monoclinic ordered Sc2Se0.5S2.5 in C2/m, F(Se) / DD-RSH-CAM / (+/0) CTL above the VBM 1.26 eV / (+/0) CTL below the CBM 0.02 eV